Formula & System & Theory & Remark & Result \\
\hline
OH-terminated SiO$_2$(101) (α-cristobalite, single silanols, 4.9 OH nm⁻²) & etch step (*O)2TiF2 + HF(g) → (*O)TiF3 + *OH (HF breaking the Ti-O back bond; once the site has reacted with 1 HF; Ti in place of the reacting Si atom; the site also has a dative bond to *OH), 1.63 nm² surface cell & r2SCAN+rVV10 & - & r(Ti–F) (newly formed bond, product) 1.78 angstrom; r(O–H) (newly formed bond, product) 0.96 angstrom \\
a free-standing (210) film of 5 cation layers cut from antipolar orthorhombic (Pbca) ZrO2 & indexed on a 10.1 × 5.3 × 5.1 Å cell, bare & r2SCAN+rVV10 & not checked against measurements; the k-mesh can miss a band edge & electron affinity χ referenced to the bulk CBM on the side with the higher vacuum level 2.01 eV; bulk-referenced electron affinity (lower-vacuum-level side) 1.91 eV \\